First-principles data

| Compound | Space group | Case | Method | Remark | Result |
|---|---|---|---|---|---|
| gas-phase reaction IrCl(CO)2 + NH3 → Ir(NH2)(CO)2 + HCl | - | - | ωB97M(2)//PBE0-D3(BJ) | not checked against measurements; the saddle lies below the separated products; a lower saddle may have been missed; the barrier from the reactants' complex may be much higher | enthalpy of activation, ΔH‡, at T = 298 K for a single step, with separated reactants as the zero of enthalpy 48.5 kJ/mol |
| threefold-coordinated Si with two O and one Si neighbours and an unpaired dangling bond, near the SiO2/Si(111) interface | - | 1.4 Å into the amorphous SiO2 from interface 1, total charge 0, reaction: Si• + NH3 → Si-NH2 + H | RPBE | one path at one site in one model; the released atom ends up bonded, not free; an end point may not be fully relaxed; more than one step, with one saddle converged; not checked against measurements | energy barrier from the initial state to the transition state 0.02 eV |
| cobalt disilicide | Fm-3m | germanium substitutional on silicon | RPBE | not checked against measurements | ΔEf relative to the most stable Ge site (Co-rich limit set by E_f = 0 for a native defect) 0.00 eV; ΔEf relative to the most stable Ge site (Si-rich limit set by E_f = 0 for a native defect) 0.14 eV; formation energy relative to the most stable Ge site, at the midpoint of the chemical potential range 0.00 eV |
| Zr(NEtMe)4 adsorbed on bare cubic TaN(100), distorted | - | coverage 0.65 per nm², intact | r2SCAN+rVV10 | this method missed its lab check; the thin slab distorts; the surface is metastable, as it has a lower form | adsorption energy, defined as E(adsorbate/surface) − E(surface) − E(free adsorbate) -3.91 eV |
| the reaction CH3N(CH2)CH2C(CH3)(O)O* → CH3N(CH2)CH2* + CH3C(O)O* on Cu(111) | - | - | harmonic transition-state theory on r2SCAN+rVV10//rev-vdW-DF2 | the same calculation in rev-vdW-DF2 missed its lab check on barriers | base-10 logarithm of the forward reaction rate constant in s⁻¹ at 200 °C 6.9; base-10 logarithm of the forward reaction rate constant in s⁻¹ at 300 °C 8.2; base-10 logarithm of the forward reaction rate constant in s⁻¹ at 400 °C 9.1; log10 of the reverse rate constant in s⁻¹ at 300 °C, per site at unit coverages 2.4 |
| SiClI3 on Si-terminated TiSi(210) (b < c < a setting) | - | - | detailed balance with unit sticking on optB88-vdW//rev-vdW-DF2 | the same calculation in rev-vdW-DF2 missed its lab check on binding energies; an adsorbate has partly split; some starts fell apart, so it may be short-lived | log10 k_des (s⁻¹) at 200 °C -8.8; log10 k_des (s⁻¹) at 300 °C -4.4; log10 k_des (s⁻¹) at 400 °C -1.4 |
| a 6-atom Ag cluster on monolayer h-BN | - | lowest form found, unreacted with the surface | r2SCAN+rVV10 | this method missed its lab check | binding energy per atom relative to isolated adatoms (positive = bound) 1.47 eV; E_f/atom, referenced to the bulk metal 1.41 eV; energy released per atom on forming the adsorbed cluster from free gas-phase atoms (positive if exothermic) 1.76 eV; dissociation energy into adsorbed 4-atom and 2-atom clusters 2.26 eV; dissociation energy into adsorbed 3-atom and 3-atom clusters 3.22 eV |
| polar orthorhombic Hf0.5Zr0.5O2 with Ce substituting for 12.5% of the cations | - | (001) film at -2% biaxial strain, one quasi-random Hf14Zr14Ce4O64 cell, single domain, axis 1 the long one and 3 along the polarization as counted from fluorite | DFT (r2SCAN) | not checked against measurements | C44 88 GPa; C55 88 GPa; C66 131 GPa |
| bond scission of adsorbed CH3CHC(O)CCHCHC that gives CH3CC(O)CCHCHC* and H* on iridium (111) | - | - | rev-vdW-DF2 | not checked against measurements | ΔE_rxn (species adsorbed separately) -0.09 eV |
| (2×1)-reconstructed Si(100) surface with each dimer capped by one OH and one H and all OH on the same side of the row | - | band of the Si-O stretch of OH bonded to Si (2 modes per cell) at the reacting site before the step O-H* + HfCl4 → O-HfCl3* + HCl, 1.2 nm² cell | r2SCAN+rVV10 | - | harmonic wavenumber of the lowest mode in the band 802 cm^-1; ν̃_harm of the band's highest-wavenumber component 816 cm^-1 |
| bare W(110) | - | reaction C2H3O2* → C2H3O* + O* at a full inhibitor layer of acetic acid (bound by AcOH → C2H3O2* + ½ H2; 7.4 per nm²), 1.48 nm² cell | r2SCAN+rVV10 | this method missed its lab check on layers' densities and losses; the products may lie far above their lowest places | reaction energy with products adsorbed 2.00 eV |
| [Cu(CH3O3S)(H2O)3] species in an aqueous medium | - | roughly tetrahedral, singlet, ligand bound by 1 sulfuryl O; ligand, in any protonation state: methanesulfonate | B3LYP-D4/C-PCM with 12 explicit outer waters | - | mean bond length from Cu to the ligand's sulfuryl O 2.078 Å; average Cu–O distance to the coordinated water molecules 2.201 Å; number of H-bonds donated to outer-shell waters 4; number of hydrogen bonds accepted from outer-sphere water molecules 5 |